Compound, Space group, Method, Polycrystalline shear wave velocity [km/s], Debye temperature derived from elastic moduli [K]
ZnCdHg2S4, "I-4, tetragonal", CAM-B3LYP, 2.006, 231.3
TlBr2I, "C2/m, monoclinic", rVV10, 0.982, 99.10
Mg2Cd2SeS3, "P1, triclinic", PBEsol, 2.020, 235.9
AlInGa4P4Sb2, C2, B3LYP, 3.091, 348.9
Ca4Ir2PdPtZn2, "Cm, monoclinic", PET-OMAD-S (machine-learned potential), 2.144, 263.0
SrCa3N2Br2, "Pm, monoclinic", PBEsol, 3.005, 360.3
Mo6SnPt, "Pm-3, cubic", PBEsol, 3.080, 409.7
Hf3TaRh4, "Cm, monoclinic", PET-OMat-S (machine-learned potential), 1.916, 248.3
RbKCd2Cl4Br2, I4/mmm, LDA, 1.981, 216.9
KCaI2Br, P1, PBEsol, 1.113, 108.5
Zr2VC2N, "I4/mmm, tetragonal", PBEsol, 5.112, 747.7
LaCo2PtAl2, "Cccm, orthorhombic", HSE06, 3.030, 396.7
LuBiV2O8, "I-4m2, tetragonal", LDA, 2.700, 385.1
ScAsSe3, "P21/m, monoclinic", r2SCAN, 1.958, 223.1
Zn4Se2STe, "Cm, monoclinic", Stillinger-Weber (force field), 2.587, 300.4
WPt2Ni, Pmmm, HSE06, 2.716, 374.6